DFT results

## organosilicate glass (SiCOH) with CH2 as a quarter of its bridges (modelled as Si32C16O48H32), one triplet O2 molecule, at one cell's bottleneck, in a ring of 8 Si, 2 C and 6 O atoms, centred 1.67 Å from the nearest atom of the undisturbed glass, closest contact O to H 2.32 Å
transition-state theory on r2SCAN+rVV10 results
remark: not checked against measurements; the glass is a bond-switching model; the search can miss sites where the gas takes an electron or reacts; uncertain by an order of magnitude or more; a real film may be far more permeable
log₁₀ gas permeability in mol·m/(m²·s·Pa), that cell, dilute limit, 25 °C: -21.6
log₁₀ gas permeability in mol·m/(m²·s·Pa), that cell, dilute limit, 200 °C: -19.0
log₁₀ gas permeability in mol·m/(m²·s·Pa), that cell, dilute limit, 400 °C: -17.6

## NH2* → NH* + H* step on an Ru(0001) surface pre-dosed with 5.9 NH per nm², A = 1.02 nm²
harmonic transition-state theory on rev-vdW-DF2 results
remark: this method missed its lab check on clean surfaces' barriers; counts from the reactant's rearranged layer
log10 of the backward rate constant in site⁻¹ s⁻¹ at 300 °C and unit coverages: 1.7

## Al–Zn pair (neutral atoms, isolated), state: lowest found, energy reference: free atoms
scalar-relativistic CCSD(T) results
remark: not checked against measurements
potential energy of interaction with the atoms 1.1 Å apart: 39.15 eV
potential energy of interaction with the atoms 1.2 Å apart: 26.52 eV
potential energy of interaction with the atoms 1.3 Å apart: 18.42 eV
potential energy of interaction with the atoms 1.4 Å apart: 13.01 eV
potential energy of interaction with the atoms 1.5 Å apart: 9.254 eV
potential energy of interaction with the atoms 1.6 Å apart: 6.401 eV

## 4H-SiC, Ti–vacancy complex (Ti_Si–Va_C), on a hexagonal C lattice site and a quasi-cubic Si lattice site, total spin moment 0 μB in the 0 charge state and 1 μB in the -1 charge state
r2SCAN meta-GGA results
remark: the spin is unsure; this method missed its lab check
charge-state transition level (0/1-) referenced to the VBM: 1.55 eV
charge-state transition level (0/1-) under the CBM: 1.06 eV

## RuSi [Pm-3m], decohesion between adjacent (111) planes, cleaved between atomic layers 0.84 Å apart, one surface Ru-terminated and the other Si-terminated
r2SCAN meta-GGA results
energy per unit area to pull the two half-crystals rigidly apart by 1.4 Å: 3.354 J m⁻²
energy per unit area to pull the two half-crystals rigidly apart by 1.9 Å: 4.033 J m⁻²
energy per unit area to pull the two half-crystals rigidly apart by 2.6 Å: 4.441 J m⁻²
energy per unit area to pull the two half-crystals rigidly apart by 3.6 Å: 4.648 J m⁻²
rigid separation energy in the large-separation limit: 4.750 J m⁻²

## gas-phase electron-impact dissociative ionization e + CHF2CHF → C2HF3⁺ + H + 2e, parent molecule: 1,2,2-trifluoroethyl radical
PBE0-D3(BJ)//ωB97X-D3(BJ) results
remark: not checked against measurements
thermodynamic threshold energy at 0 K: 11.62 eV

## gas-phase dissociative ionization e⁻ + SeCl(SMe) → SeCl + SMe⁺ + 2 e⁻
PBE0-D3(BJ)//ωB97X-D3(BJ) results
remark: not checked against measurements
thermodynamic threshold energy at 0 K: 11.59 eV

## the gas-phase dissociative electron attachment e⁻ + MoMeF5 → MoF5⁻ + CH3
r2SCAN-D4//ωB97X-D3(BJ) results
remark: not checked against measurements
thermodynamic threshold energy at 0 K: -1.66 eV

## amorphous InGaZnO4 surface at a coverage of 6.9 OH per nm², In atom (bonded to 3 C, and to O of the surface) of intact adsorbed InEt3, coverage 0.86 × 10¹⁴ cm⁻²
r2SCAN on r2SCAN+rVV10 geometries results
remark: one small patch, and a learned potential made the glass; the surface is metastable, as it has a lower form
net Bader charge of the indium atom in the ground state: 1.25 e
Q_Bader of In (final state, incl. core-hole charge): 1.60 e
Bader electrons gained by the adsorbate upon core-hole creation (overestimates the charge transfer): 0.12

## splitting of chemisorbed CH3CH2CH2CH into adsorbed CH3CH2CH2C and a hydrogen adatom on Al-terminated θ-CuAl2(001)
harmonic transition-state theory on optB88-vdW//rev-vdW-DF2 results
remark: the same calculation in rev-vdW-DF2 missed its lab check on barriers; the surface itself rearranges
log₁₀ of the forward rate constant kf (s⁻¹) at 200 °C: 0.6
log₁₀ of the forward rate constant kf (s⁻¹) at 300 °C: 2.8
log₁₀ of the forward rate constant kf (s⁻¹) at 400 °C: 4.4
log10 of the backward rate constant in site⁻¹ s⁻¹ at 300 °C and unit coverages: 4.3

## CHCHCHCHCHCH* + O* → CHCHCHCHCHC* + OH* step on the (111) surface of Rh
RPBE//rev-vdW-DF2 results
remark: not checked against measurements
energy of reaction with all species adsorbed separately: 0.18 eV

## HfAl2O5 with an amorphous structure, reaction Hf-O + HF → Hf-F + H-O of one molecule with one Hf-O bond, one 2.01 Å bond, chosen for its low-lying saddle point, between the attacked Hf (bonded to 6 O) and the leaving O (bonded to 2 Al and 1 Hf, at 107° and 136° to the bond)
rev-vdW-DF2 on r2SCAN+rVV10 geometries results
remark: the same calculation in r2SCAN+rVV10 missed its lab check on reaction energies; a learned potential made the glass; other bonds change too; the search is unsure in glasses with a metal; the molecule falls apart with no barrier; the attacked bond doesn't fully break
ΔrE relative to the infinitely separated molecule and glass, negative if exoergic: 0.13 eV

## hydroxylated monoclinic ZrO2(-111), with 4.5 bridging OH per nm², (cyclopentadienyl)trimethoxohafnium adsorbed, 1.33 nm² cell
transition-state theory on rev-vdW-DF2//r2SCAN+rVV10 results
remark: not checked against measurements; includes a rearrangement of the surface
Arrhenius parameter Ea of molecular desorption at 250 °C: 2.87 eV
log10 of the rate constant for non-dissociative desorption in s⁻¹ at 150 °C: -10.3
log10 of the rate constant for non-dissociative desorption in s⁻¹ at 250 °C: -3.8
log10 of the rate constant for non-dissociative desorption in s⁻¹ at 350 °C: 0.7
log10 of the rate constant for non-dissociative desorption in s⁻¹ at 450 °C: 3.8

## reaction of adsorbed N,N'-dimethylacetamidinate with adsorbed NH3 to give adsorbed N,N'-dimethylacetamidine and adsorbed NH2 on Cu(111), HMe-amd: N,N'-dimethylacetamidine, Me-amd: N,N'-dimethylacetamidinate
RPBE//rev-vdW-DF2 results
remark: not checked against measurements
energy of reaction with all species adsorbed separately: 0.45 eV

## amorphous InGaZnO_x (In/Ga/Zn molar ratio 1/3/2), O atom (bonded to 1 Ga and 2 Zn; 2.65 Å from the defect) at interstitial H (charge -1; as H on metal; nearest metals Ga at 1.6 Å, Ga at 2.5 Å, Zn at 2.8 Å, Zn at 2.9 Å and Zn at 3.4 Å)
r2SCAN meta-GGA results
remark: such values missed their lab check; a learned potential made the glass; usually not the lowest form at this charge; includes a lasting rearrangement of the glass
¹⁷O quadrupole coupling C_Q (eQV_zz/h): 4.38 MHz
quadrupole asymmetry parameter η: 0.20

## gaseous CoCp(NH3), name: ammine(cyclopentadienyl)cobalt
ωB97M-V//ωB97X-D3(BJ) results
energy change of the cation on relaxation from the neutral geometry: -0.02 eV